Within DFT-r2SCAN, Y2PdSe (Cmcm) is found to have an elastic constant C44 of 42.0 GPa, an elastic constant C55 of 63.0 GPa and an elastic constant C66 of 26.6 GPa.
Sc8FeGa2 (C2/m) was studied in DFT-r2SCAN, where its elastic constant C11 equals 100 GPa, its elastic constant C12 equals 49.7 GPa, its elastic constant C13 equals 51.0 GPa, its elastic constant C22 equals 116 GPa, its elastic constant C23 equals 44.1 GPa and its elastic constant C33 equals 98.8 GPa.
Within DFT-r2SCAN, Ba6Sc2W3O18 (R-3m) is found to have an elastic constant C11 of 248 GPa, an elastic constant C12 of 81.6 GPa, an elastic constant C13 of 68.9 GPa, an elastic constant C33 of 205 GPa, an elastic constant C44 of 55.5 GPa and an elastic constant C14 of -11.6 GPa.
rhombohedral Mg4Ni3Pd (R-3m) was studied in DFT-r2SCAN, where its elastic constant C11 equals 181 GPa, its elastic constant C12 equals 64.2 GPa, its elastic constant C13 equals 48.6 GPa, its elastic constant C33 equals 197 GPa, its elastic constant C44 equals 41.2 GPa and its elastic constant C14 equals -23.8 GPa.
monoclinic Ba5Rh2 (C2/c) was studied in DFT-r2SCAN, where its elastic constant C11 equals 25.6 GPa, its elastic constant C12 equals 12.3 GPa, its elastic constant C13 equals 13.4 GPa, its elastic constant C22 equals 32.5 GPa, its elastic constant C23 equals 11.9 GPa and its elastic constant C33 equals 32.4 GPa.
Within DFT-r2SCAN, cubic NaPmPt4 (F-43m) is found to have an elastic constant C11 of 230 GPa, an elastic constant C12 of 122 GPa and an elastic constant C44 of 82.0 GPa.
Ca2ZnAl3 (Cm) was studied in DFT-r2SCAN, where its elastic constant C46 equals 12.9 GPa.
Within DFT-r2SCAN, hexagonal BaRh6Ge4 (P-6m2) is found to have an elastic constant C11 of 261 GPa, an elastic constant C12 of 111 GPa, an elastic constant C13 of 133 GPa, an elastic constant C33 of 245 GPa and an elastic constant C44 of 85.9 GPa.
orthorhombic HfFeB4 (Cmmm) was studied in DFT-r2SCAN, where its elastic constant C44 equals 200 GPa, its elastic constant C55 equals 165 GPa and its elastic constant C66 equals 226 GPa.
Within r2SCAN+rVV10, monoclinic C4H14MgN2O10P2 (P21) is found to have an elastic constant C46 of -2.8 GPa.
Within DFT-r2SCAN, orthorhombic NbW2B4 (Immm) is found to have an elastic constant C11 of 614 GPa, an elastic constant C12 of 201 GPa, an elastic constant C13 of 201 GPa, an elastic constant C22 of 539 GPa, an elastic constant C23 of 244 GPa and an elastic constant C33 of 587 GPa.
tetragonal Ag2MgTiS4 (I-4) was studied in DFT-r2SCAN, where its elastic constant C16 equals 0.5 GPa.
Within r2SCAN+rVV10, monoclinic C5H5BrCuN3O2 (P21/c) is found to have an elastic constant C44 of 9.7 GPa, an elastic constant C55 of 6.5 GPa, an elastic constant C66 of 2.3 GPa, an elastic constant C15 of 0.4 GPa, an elastic constant C25 of -1.4 GPa and an elastic constant C35 of 8.4 GPa.
orthorhombic ErPt (Pnma) was studied in DFT-r2SCAN, where its elastic constant C44 equals 50.1 GPa, its elastic constant C55 equals 36.3 GPa and its elastic constant C66 equals 50.9 GPa.
tetragonal BaRhCuSb2 (P4/nmm) was studied in DFT-r2SCAN, where its elastic constant C11 equals 125 GPa, its elastic constant C12 equals 47.9 GPa, its elastic constant C13 equals 58.9 GPa, its elastic constant C33 equals 120 GPa, its elastic constant C44 equals 37.7 GPa and its elastic constant C66 equals 31.9 GPa.
orthorhombic Sr2CaPt (Pnma) was studied in DFT-r2SCAN, where its elastic constant C44 equals 5.1 GPa, its elastic constant C55 equals 19.7 GPa and its elastic constant C66 equals 14.7 GPa.
ZrCuIn2 (P4/mmm) was studied in DFT-r2SCAN, where its elastic constant C11 equals 161 GPa, its elastic constant C12 equals 70.2 GPa, its elastic constant C13 equals 70.6 GPa, its elastic constant C33 equals 170 GPa, its elastic constant C44 equals 68.0 GPa and its elastic constant C66 equals 62.0 GPa.
orthorhombic CaRhIn (Pnma) was studied in DFT-r2SCAN, where its elastic constant C11 equals 105 GPa, its elastic constant C12 equals 53.0 GPa, its elastic constant C13 equals 57.0 GPa, its elastic constant C22 equals 96.8 GPa, its elastic constant C23 equals 82.2 GPa and its elastic constant C33 equals 125 GPa.
boehmite (aluminum oxyhydroxide) (Cmc21) was studied in r2SCAN+rVV10, where its elastic constant C44 equals 115 GPa, its elastic constant C55 equals 140 GPa and its elastic constant C66 equals 20.2 GPa.
monoclinic Hg3H2As2O8 (C2/c) was studied in r2SCAN+rVV10, where its elastic constant C44 equals 11.3 GPa, its elastic constant C55 equals 18.7 GPa, its elastic constant C66 equals 19.3 GPa, its elastic constant C15 equals 0.5 GPa, its elastic constant C25 equals 2.3 GPa and its elastic constant C35 equals -15.0 GPa.
Within DFT-r2SCAN, hexagonal Mg3HfZr3 (P63/m) is found to have an elastic constant C11 of 129 GPa, an elastic constant C12 of 52.8 GPa, an elastic constant C13 of 36.8 GPa, an elastic constant C33 of 143 GPa and an elastic constant C44 of 37.0 GPa.
triclinic C10H7NS (P-1) was studied in r2SCAN+rVV10, where its elastic constant C45 equals -3.8 GPa, its elastic constant C46 equals -1.2 GPa and its elastic constant C56 equals 2.2 GPa.
Within DFT-r2SCAN, orthorhombic Ce2Rh3Si5 (Ibam) is found to have an elastic constant C11 of 246 GPa, an elastic constant C12 of 98.3 GPa, an elastic constant C13 of 98.9 GPa, an elastic constant C22 of 209 GPa, an elastic constant C23 of 104 GPa and an elastic constant C33 of 197 GPa.
rhombohedral LaYS2 (R-3m) was studied in DFT-r2SCAN, where its elastic constant C11 equals 150 GPa, its elastic constant C12 equals 43.1 GPa, its elastic constant C13 equals 77.5 GPa, its elastic constant C33 equals 122 GPa, its elastic constant C44 equals 73.0 GPa and its elastic constant C14 equals 32.3 GPa.